Task: estimate the r2SCAN+rVV10 result for a gain peak (mostly the symmetric stretch of H bonded to B and Ge) in the infrared difference spectrum (after less before, reacting groups only, field normal to the surface, 20 cm-1 line width) of the step B2H6(g) → BH3* + BH3(g) (at the two atoms of one dimer (bare Ge and bare Ge)) on otherwise H-covered Si(001)-2×1, with its top layer of Ge (2.4 nm² cell) (remark: the product may have lower forms).
Answer: harmonic wavenumber 1578 cm-1